First-principles data

According to r²SCAN, CuAu-I ordered In0.5Ga0.5As has a crystal density of 5.44 g/cm3, a decomposition energy ΔEd (compound minus competing phases) of 24 meV per atom and a cohesive energy (E_coh) of 3.13 eV atom⁻¹.

At the r²SCAN level, Nb36PtSi23 [No. 25] shows a crystal density of 7.26 g/cm3, a decomposition energy ΔEd (compound minus competing phases) of 33 meV per atom, a cohesive energy (E_coh) of 6.45 eV atom⁻¹ and a D(EF) of 0.56 per eV per atom.

At the r²SCAN level, half-Heusler ZrIrAs shows a crystal density of 10.38 g/cm3, a decomposition energy ΔEd (compound minus competing phases) of -47 meV per atom and a cohesive energy (E_coh) of 6.28 eV atom⁻¹.

At the r²SCAN level, Mg16Hf7TcO32 [C2/m] shows a crystal density of 5.26 g/cm3, a decomposition energy ΔEd (compound minus competing phases) of 92 meV per atom and a cohesive energy (E_coh) of 6.14 eV atom⁻¹.

At the r²SCAN level, WSiO5 [No. 15] shows a crystal density of 5.51 g/cm3, a decomposition energy ΔEd (compound minus competing phases) of 62 meV per atom and a cohesive energy (E_coh) of 6.39 eV atom⁻¹.

At the r²SCAN+rVV10 level, Bi24RuTe23Se24 [No. 8] shows a crystal density of 7.23 g/cm3, a decomposition energy ΔEd (compound minus competing phases) of 103 meV per atom, a cohesive energy (E_coh) of 2.88 eV atom⁻¹ and a D(EF) of 0.16 per eV per atom.

At the r²SCAN level, Ho8Cu9Pb7 [No. 42] (spin-unpolarized) shows a crystal density of 10.73 g/cm3 and a D(EF) of 0.35 per eV per atom.

At the HSE level, La3B2N3 [P2/m] shows a crystal density of 6.43 g/cm3 and a decomposition energy ΔEd (compound minus competing phases) of 43 meV per atom.

According to optB86b-vdW, CdSb4Te7 [P-3m1] has a crystal density of 6.54 g/cm3 and a decomposition energy ΔEd (compound minus competing phases) of 7 meV per atom.

According to r²SCAN, Ni2GaO4 [Fd-3m] has a crystal density of 6.05 g/cm3, a decomposition energy ΔEd (compound minus competing phases) of 14 meV per atom, a cohesive energy (E_coh) of 4.81 eV atom⁻¹ and a D(EF) of 0.45 per eV per atom.

At the r²SCAN level, Fe5Si [No. 164] shows a crystal density of 7.42 g/cm3, a decomposition energy ΔEd (compound minus competing phases) of 1 meV per atom, a cohesive energy (E_coh) of 4.82 eV atom⁻¹ and a D(EF) of 0.64 per eV per atom.

According to r²SCAN, NaGeSbO5 [No. 15] has a crystal density of 4.99 g/cm3, a decomposition energy ΔEd (compound minus competing phases) of -12 meV per atom and a cohesive energy (E_coh) of 4.50 eV atom⁻¹.